AsS (Pbcn, no. 60), germanium substitutional on arsenic by the study of a defect (r2SCAN+rVV10, against HSE06's band edges) => defect formation energy at mid-gap under the most favorable growth conditions 0.56 eV
NaLa2Al3Hf2O12 (I4_1/acd, no. 142) by PBEsol, at the ground state's structure => predicted Ce³⁺ 5d level position below the host CBM 0.47 eV
MgCo2N2 (P-3m1, no. 164) by r²SCAN => E_f -0.23 eV/atom
γ′-Cu3Al, (001) surface plane by r²SCAN => adsorption energy of intact CO2 (r²SCAN) -0.12 eV